When W at the fcc Cu Σ5 (310)[001] symmetric tilt GB (0.81 nm² per solute atom) is calculated with r²SCAN (remark: this method missed its lab check), the impurity segregation energy from substitutional solution in bulk copper, energetically most favourable site (negative if bound) is -0.72 eV.